Crystal & Symmetry & Method & Result \\
\hline
MoO$_{6}$Rh$_{2}$ & P4$_{2}$/mnm, #136 & r2SCAN meta-GGA & ⟨q$_{Bader}$⟩(Rh) 1.53 e; ⟨q$_{Bader}$⟩(Mo) 2.77 e; ⟨q$_{Bader}$⟩(O) -0.97 e \\
Na2CaThSe4 & P2/m & r²SCAN+rVV10 & mean atomic volume 26.6 Å^3/atom \\
Ge$_{4}$La$_{2}$Rh$_{3}$Zn & P-4m2, #115 & r2SCAN meta-GGA & formation energy from the elements -0.83 eV/atom \\
Ca$_{3}$IrZn$_{2}$ & Pnma, #62 & r2SCAN meta-GGA & density of states at the Fermi level 0.56 per eV per atom \\
C$_{15}$H$_{26}$Br$_{2}$N$_{2}$Zn & P1, #1 & HSE06 hybrid DFT & calculated minimum direct band gap 6.08 eV; calculated band gap with SOC 6.00 eV \\
U-Pd-Cu compound UPdCu4 & F-43m & r2SCAN meta-GGA & U-6d N(E$_{F}$) per eV per U atom 0.60; U-5f N(E$_{F}$) per eV per U atom 1.74; Pd-4d N(E$_{F}$) per eV per Pd atom 0.13; Cu-3d N(E$_{F}$) per eV per Cu atom 0.083 \\
AgAu$_{4}$Zn$_{5}$ & P4/mmm, #123 & r2SCAN meta-GGA & elastic stiffness C11 134 GPa; elastic stiffness C12 128 GPa; elastic stiffness C13 125 GPa; elastic stiffness C33 144 GPa; elastic stiffness C44 54.1 GPa; elastic stiffness C66 56.6 GPa \\
ordered BaIn$_{1.5}$Ga$_{0.5}$ & Cm, #8 & r2SCAN meta-GGA & ⟨q$_{Bader}$⟩(Ba) 1.16 e; ⟨q$_{Bader}$⟩(In) -0.56 e; ⟨q$_{Bader}$⟩(Ga) -0.63 e \\